Calculated properties

## Ru(0001) (clean surface), surface Ru atom (bonded to 9 Ru, and to Ge of the adsorbate; level with the adsorbate-free surface's top heavy atom; one of 3 alike) beside reacted GeCl4 (split into ClGe (on Ru) and 3 × Cl (on Ru)), coverage 0.99 per nm²
r2SCAN ΔSCF on r2SCAN+rVV10 geometries results
remark: its lab check passed, but had no case like this; other products may be lower
core-level Ru 3d5/2 binding energy (from the Fermi level, calibrated to one measured line): 279.56 eV
core-level Ru 3d5/2 binding-energy shift (relative to the substrate's own line): -0.44 eV
initial-state part of the Ru 3d5/2 shift (relative to the substrate's own line): -0.40 eV
final-state (screening) part of the Ru 3d5/2 shift (relative to the substrate's own line): -0.04 eV